Calculated properties

* Y3NiGa3Sn2 intermetallic in No. 189: DFT-r2SCAN resistivity × MFP, worst axis 20.4 ×10⁻¹⁶ Ω m²